Simulation summary

Crystal  Case  Functional  Remark  d(O–Si) [Å]  Substrate–adsorbate bond distance d(O–Zr) [Å]
α-cristobalite SiO2(101) surface with 4.9 single silanol groups per nm²  surface O atom (bonded to Si, and to Zr of the adsorbate; 0.1 Å above the adsorbate-free surface's top heavy atom) beside reacted Zr(NEt2)4 (turned into C16H42N4Zr (with H2 from the slab, on O)), adsorbate coverage of 0.61 per nm²  r²SCAN+rVV10  other products may be lower  1.60  2.04